| Compound | Symmetry | System | Theory | Remark | Result |
|---|---|---|---|---|---|
| hexagonal germanium dioxide | - | Si–Al complex (Si_{Ge}–Al_{Ge}), charge 0, spin 1/2, about C1 symmetry, nucleus: Ge with 4 O at 1.72 to 1.75 Å, 3.96 Å from the atom with the most spin | r2SCAN on HSE06 geometries | HSE06, which gave the structure, may spread the hole too far; the isotropic part lacks core polarization | ⁷³Ge Fermi contact hyperfine interaction 5.95 MHz; uniaxial part (A∥ − A_iso)/2 of the Ge-73 hyperfine tensor -0.07 MHz |
| bare Ge(100), with buckled dimers (p(2×2)) | - | C atom (bonded to 2 F and C, and to Ge of the surface; C-F 1.37 Å, C-C 1.50 Å, C-surface Ge 2.05 Å) of intact adsorbed hexafluorobutadiene, coverage 0.78 per nm² | r2SCAN+rVV10 | - | height along the surface normal, measured from the adsorbate-free slab's topmost heavy atom 1.4 Å |
| lone W adatom on 1.5% biaxially compressed Cu(110) | - | - | transition-state theory on RPBE with r2SCAN+rVV10's prefactor | not checked against measurements; the adatom is metastable, as it's lower once it enters or rearranges the surface; the adatom is partly embedded, or the surface buckles under it; the prefactor is assumed, and may be tenfold off; only a scale, as the barrier is under 3 kT | site-exchange rate per path with a top-layer atom, 25 °C 2.8e+12 s⁻¹; site-exchange rate per path with a top-layer atom, 100 °C 3.3e+12 s⁻¹; site-exchange rate per path with a top-layer atom, 250 °C 3.9e+12 s⁻¹; site-exchange rate per path with a top-layer atom, 400 °C 4.3e+12 s⁻¹ |
| alpha-alumina | No. 167 | Hf–C complex (Hf_{Al}–C_{O}), charge 0, spin 1/2, about C1 symmetry, nucleus: O with 3 Al at 1.84 to 1.99 Å and 1 Hf at 2.06 Å, 4.05 Å from the atom with the most spin | HSE06 hybrid DFT | - | ¹⁷O isotropic hyperfine coupling constant -15.7 MHz; ¹⁷O anisotropic hfi parameter (A∥ − a)/2 -4.35 MHz; e²qQ/h for ¹⁷O 2.25 MHz; quadrupolar asymmetry parameter η_Q 0.80; spin density integrated over the atom's Voronoi cell 0.023 electrons; spin-up minus spin-down s occupation in the atom's PAW sphere 0.002 electrons |
| amorphous In-Zn oxide (In:Zn = 5:1) | - | In atom (bonded to 5 O; to 6 O without the defect; 3.08 Å from the defect) at interstitial H (charge -1; as a hydroxyl; nearest metals In at 2.6 Å, In at 2.7 Å, In at 2.7 Å, In at 3.0 Å and In at 3.1 Å) | r2SCAN meta-GGA | not checked against measurements; a learned potential made the glass; it may ionize in a larger cell; metals trap two of the electrons, and in HSE06 such forms are almost never as stable as charge +1; includes a lasting rearrangement of the glass; without the cell's charged background, about 0.2 eV higher per unit of positive charge; with the core hole its sign may differ | initial-state In 1s core-level shift (CLS) from the mean In binding energy in the defect-free film -0.12 eV; ΔE_B(In 1s, initial state) with respect to the same site in the defect-free cell -0.05 eV |
| beta-silicon nitride | - | P–P complex (P_{Si}–P_{Si}), spin state with total moment 0 μB for defect charge +2 and 1 μB for defect charge +1 | DD-r2SCAN | one charge is never the lowest (negative U); the pair isn't bound at some charges; such barriers missed their lab check, and real ones can be far lower | classical barrier for hole capture at charge state +1 (configuration-coordinate diagram) 0.57 eV; Marcus-theory energy barrier to hole capture, initial charge +1 0.72 eV |
| TaN(100) (cubic, clean, distorted) | - | C atom (bonded to 3 H and Pt; C-Pt 2.12 Å) of intact adsorbed Pt(MeCp)Me3, adsorbed at a surface density of 0.65 × 10¹⁴ per cm² | RPBE ΔSCF on r2SCAN+rVV10 geometries | its lab check passed, but had no case like this; the thin slab distorts; the surface is metastable, as it has a lower form; partly dissociated, with a bond stretched by over 18%; the slab is probably too thin, so it may be 0.4 eV off | C 1s binding energy (referenced to the Fermi level, calibrated to one measured line) 283.86 eV |
| Ir atom dissolved interstitially in amorphous Si4O5N2 | - | charge q = -1, E_F − E_VBM = E_g/2, mean of the per-cell minimum-energy sites | DD-PBE0 on r2SCAN geometries | not checked against measurements; a learned potential made the glass | solution energy relative to an isolated Ir atom -3.10 eV |
| Be diffusion along the coincidence interface of Rh(111) with O-terminated α-quartz SiO2(0001) | - | periodic interface cell with 13:4 surface cells, 13.9° between the lattices, SiO2 strain -1.5% × -1.5% | r2SCAN meta-GGA | this method missed its lab check; an idealized interface | energy difference between substitutional Be and the most stable state of Be there 1.37 eV; relative stability of the Be interstitial/interstitialcy (energy above the lowest-energy Be state there) 0.00 eV |
| CH2 on F/Ru(0001) at an F precoverage of 11.8 atoms/nm² | - | 1.02 nm² surface supercell | optB88-vdW//rev-vdW-DF2 | the same calculation in rev-vdW-DF2 missed its lab check on clean surfaces | formation energy referenced to gas-phase CH4 and H2 1.39 eV; weakening of adsorption relative to the clean surface (positive if weaker) 0.88 eV |
| periclase (magnesium oxide) | - | Ti–Na complex (Ti_{Mg}–Na_{Mg}), charge 0, spin 1/2, about Cs symmetry, nucleus: Mg with 6 O at 2.08 to 2.13 Å, 2.98 Å from the atom with the most spin, mean of 2 alike | HSE06 hybrid DFT | the isotropic part lacks core polarization | A_iso(²⁵Mg) -0.45 MHz; anisotropic ²⁵Mg hyperfine coupling constant b (A∥ = a + 2b) -0.16 MHz |
| gaseous SbH2Cl | - | name: chlorodihydridoantimony | binary-encounter-Bethe (BEB) theory on G0W0 levels//ωB97X-D3(BJ) | not checked against measurements | 100 eV total electron ionisation (EI) cross-section 8.41 Å²; 200 eV total electron ionisation (EI) cross-section 6.19 Å²; 500 eV total electron ionisation (EI) cross-section 3.42 Å²; 1000 eV total electron ionisation (EI) cross-section 2.02 Å² |